First-principles data

isolated Re⁰–Os⁰ atom pair, lowest electronic state found, relative to the separated-atom limit
functional: scalar-relativistic Hartree-Fock
remark: not checked against measurements
interaction energy at a separation of 0.45 Å: 7511.4 eV
interaction energy at a separation of 0.5 Å: 5283.8 eV
interaction energy at a separation of 0.6 Å: 2661.5 eV
interaction energy at a separation of 0.7 Å: 1449.0 eV
interaction energy at a separation of 0.8 Å: 825.1 eV
interaction energy at a separation of 0.9 Å: 482.7 eV

pair of neutral Lu atoms in vacuum, lowest electronic state found, relative to the separated-atom limit
functional: scalar-relativistic MP2
remark: not checked against measurements
interaction energy at a separation of 2.4 Å: 0.002 eV
interaction energy at a separation of 2.6 Å: -0.865 eV